First-principles data

According to DD-PBE0 on HSE06 geometries, Ni replacing Zn (Ni(Zn)) in wurtzite ZnO (charge +1, spin 3/2, about C3v symmetry, nucleus: Zn with 4 O at 1.95 to 2.03 Å, 3.25 Å from the atom with the most spin, mean of 6 alike) has a ⁶⁷Zn quadrupolar coupling constant CQ of 11.4 MHz and a site spin magnetisation (Voronoi-cell integration) of 0.004 electrons. At the DD-PBE0 on HSE06 geometries level, interstitial F next to interstitial H in InGaZnO4 (P2/m) (Ga and Zn ordered in rows, charge +1, spin 1/2, about C1 symmetry, nucleus: Zn with 4 O at 1.96 to 2.02 Å, 2.02 Å from the atom with the most spin) (remark: a lower, rearranged state exists) shows a ⁶⁷Zn quadrupolar coupling constant CQ of 13.8 MHz and a site spin magnetisation (Voronoi-cell integration) of 0.003 electrons.